ZnInGaO4 [R3m], Y on Ga's site, ordered model, neutral, 1e20 defects/cm³, 300 K, relaxation-time approximation by HSE06 (partly with r2SCAN force constants) + T-matrix and Boltzmann transport (remark: the same calculation in r2SCAN missed its lab check; the real, disordered material conducts heat much less well) → MFP below which phonons contribute 50% of the lattice thermal conductivity 180 nm